Calculated properties

At the r²SCAN level, a slab model of the (11-20) surface of YPd2Sb (slab thickness of about 11 Å, indexed in the ordered cell, Pd atoms nearest the surface replaced with Ni) shows a work function of 3.9 eV.